Simulation summary

According to HSE06@PBE, the (11-20) surface of LiSbTe2 (space group P-3m1) (8.5 Å film) has a calculated smallest direct gap of 1.031 eV. According to r²SCAN, the neutral point defect V(Mg) (site 2 of 3) in Mg6ZnO7 (space group C2/m) (42-atom simulation cell) has a calculated widest gap near the Fermi level of 4.526 eV and a calculated gap between filled and empty levels of 0.000 eV. At the PBEsol level, a (11-20) film of NiSe (about 10 Å thick, with S for the outermost Se) shows a mean distance to the nearest neighbour of 2.281 Å, a height between the outermost atoms of 8.125 Å and a distance from a replaced site to the nearest atom of the rest of the film of 2.217 Å. At the r²SCAN level, the neutral point defect Sn(Ge) (next to 1 Ge and 3 Sn) in ordered Sn0.5Ge0.25Si0.25 (space group P3m1) (supercell size: 32 atoms, reference: pure elements) shows a formation energy of 0.27 eV. According to r2SCAN+D3(BJ), H4CdZnO4 (space group P2/m) has a calculated widest gap near the Fermi level of 2.557 eV and a calculated gap between filled and empty levels of 2.557 eV. At the PBEsol level, the neutral point defect V(P) (site 3 of 6) in GaAl5P6 (space group P1) (48-atom simulation cell) shows a mean outward shift of the defect site's first shell of neighbours of -0.233 Å and a largest shift of a host atom of 0.346 Å. According to r2SCAN+D4, a sheet of vulcanite (CuTe) (space group Pmmn) (2 layers) has a density of states within about 0.2 eV of the Fermi level of 0.337 states/eV per atom. At the mBJ level, the point defect P(S) in zinc-blende ZnS (space group F-43m) (doped with 12.5% phosphorus) shows a calculated widest gap near the Fermi level of 3.117 eV and a calculated gap between filled and empty levels of 0.000 eV. Experiment gives undoped ZnS (β, F-43m) a band gap of 3.6 eV (0 K).